DFT results

Calculations on orthorhombic tungsten molybdenum oxide W3MoO12 (No. 25) (P = 8 GPa) with rev-vdW-DF2 yield a calculated Eg (direct) of 0.350 eV.